Computed values

amorphous InGaZnO4, In atom (bonded to 6 O; 3.87 Å from the defect) at interstitial H (charge +1; as a hydroxyl; nearest metals Ga at 2.5 Å, Zn at 2.6 Å, Zn at 2.7 Å, In at 2.7 Å and Zn at 3.1 Å) by r²SCAN (remark: such values missed their lab check, which had only other elements; a learned potential made the glass) => ¹¹⁵In quadrupole coupling C_Q (eQV_zz/h) -174 MHz, electric field gradient asymmetry parameter 0.48
amorphous In-Ga-Zn oxide (In:Ga:Zn = 3:1:2), In atom (bonded to 6 O; to 5 O without the defect; 3.27 Å from the defect) at interstitial H (charge -1; as H on metal; nearest metals Ga at 1.6 Å, Zn at 2.1 Å, In at 3.1 Å, Zn at 3.2 Å and In at 3.3 Å) by LAK on r²SCAN geometries (remark: such values missed their lab check, which had only other elements; a learned potential made the glass; usually not the lowest form at this charge; includes a lasting rearrangement of the glass) => ¹¹⁵In quadrupole coupling C_Q (eQV_zz/h) -165 MHz
a-InGaZnO (In:Ga:Zn = 2:1:1), In atom (with a share of the trapped electrons; neighbours O at 2.12, 2.20, 2.27, 2.31 and 2.48 Å; nearest metal In at 2.91 Å; 4.33 Å from the defect) at interstitial H (charge -1; as a hydroxyl; nearest metals Zn at 2.1 Å, Zn at 2.3 Å, Ga at 2.3 Å, In at 2.7 Å and In at 3.0 Å) by LAK on r²SCAN geometries (remark: such values missed their lab check, which had only other elements; a learned potential made the glass; it may ionize in a larger cell; metals trap two of the electrons, and in HSE06 such forms are almost never as stable as charge +1) => ¹¹⁵In quadrupole coupling C_Q (eQV_zz/h) -211 MHz, electric field gradient asymmetry parameter 0.27
a-InGaZnO (In:Ga:Zn = 4:1:1), In atom (bonded to 4 O; 3.49 Å from the defect) at an O vacancy holding one H (charge +1; as H on metal; the missing O was bonded to 1 In and 2 Ga; nearest metals Ga at 1.8 Å, In at 2.3 Å, Ga at 2.7 Å, In at 3.6 Å and In at 3.6 Å) by LAK on r²SCAN geometries (remark: such values missed their lab check, which had only other elements; a learned potential made the glass) => ¹¹⁵In quadrupole coupling C_Q (eQV_zz/h) 158 MHz
In2O3 (amorphous), In atom (bonded to 6 O; 2.69 Å from the defect) at interstitial H (charge -1; as a hydroxyl; nearest metals In at 2.6 Å, In at 2.7 Å, In at 2.8 Å, In at 2.9 Å and In at 3.0 Å) by r²SCAN (remark: such values missed their lab check, which had only other elements; a learned potential made the glass; metals trap two of the electrons, and in HSE06 such forms are almost never as stable as charge +1; includes a lasting rearrangement of the glass) => ¹¹⁵In quadrupole coupling C_Q (eQV_zz/h) 153 MHz, electric field gradient asymmetry parameter 0.17
a-InGaZnO (In:Ga:Zn = 10:1:1), In atom (bonded to 5 O; 3.96 Å from the defect) at an O vacancy (charge +2; the missing O was bonded to 4 In; nearest metals In at 2.1 Å, In at 2.4 Å, In at 2.6 Å, In at 2.6 Å and Zn at 3.4 Å) by r²SCAN (remark: such values missed their lab check, which had only other elements; a learned potential made the glass) => ¹¹⁵In quadrupole coupling C_Q (eQV_zz/h) 388 MHz, electric field gradient asymmetry parameter 0.28